DFT results

According to GFN1-xTB (tight binding), MoSSe (space group P-6m2) ((0001)-plane biaxial strain: +1%) (remark: doubtful: it relaxed to a cell whose proportions differ from the given one's by over 8%) has a wavenumber of the lowest-lying optical phonon at the Brillouin zone centre (negative if imaginary) of 18.23 1/cm.
According to DFT (PBE), Rh (space group P6_3/mmc) has a wavenumber of the lowest-lying optical phonon at the Brillouin zone centre (negative if imaginary) of 89.07 1/cm.
At the MACE-MPA-0+D3(BJ) (machine-learned potential) level, BaSc2TiO6 (space group Imm2) shows a wavenumber of the lowest-lying optical phonon at the Brillouin zone centre (negative if imaginary) of 112.6 1/cm.
At the PET-OMat-S (machine-learned potential) level, NbWHfC3 (space group P3m1) shows a wavenumber of the lowest-lying optical phonon at the Brillouin zone centre (negative if imaginary) of 87.15 1/cm.
At the PET-OMat-S (machine-learned potential) level, La2MgS4 (space group Fd-3m) shows a wavenumber of the lowest-lying optical phonon at the Brillouin zone centre (negative if imaginary) of 27.80 1/cm.
At the revPBE+D3(BJ) level, Al2PAs (space group R-3m) shows a wavenumber of the lowest-lying optical phonon at the Brillouin zone centre (negative if imaginary) of 160.6 1/cm.
At the DFT (PBEsol) level, A-type Y2O3 (space group P-3m1) ((11-20)-plane biaxial strain: +2%) shows a wavenumber of the lowest-lying optical phonon at the Brillouin zone centre (negative if imaginary) of 134.3 1/cm and a one-third of the trace of the high-frequency dielectric tensor of 4.486. As measured, unstrained Y2O3 (Ia-3) has an electronic permittivity of 3.64.
At the DFT-LDA level, TaP (space group I4_1md) shows a wavenumber of the lowest-lying optical phonon at the Brillouin zone centre (negative if imaginary) of 145.8 1/cm.